| crystal | system | method | remark | reaction barrier measured from the adsorbed initial state [eV] | transition state energy E_TS referenced to the free reactants [eV] | energy barrier for the reverse reaction [eV] | overall forward barrier (maximum energy rise between any two states in reaction order) [eV] |
|---|---|---|---|---|---|---|---|
| amorphous SiO2 with 4.1 F per nm² | etch step (*O)2SiF2 + HF(g) → (*O)SiF3 + *OH (HF breaking the Si-O back bond; once the site has reacted with 1 HF), at the Si that starts bonded to F at 1.56, F at 1.57, O at 1.60 and O at 1.60 Å, whose 1.60 Å bond breaks, 1.45 nm² cell | RPBE//r2SCAN+rVV10 | r2SCAN+rVV10 missed its lab check on barriers; one patch of a glass that a learned potential made; one site of one small amorphous model; the surface is metastable, as it has a lower form | 1.26 | 1.41 | 1.38 | 1.41 |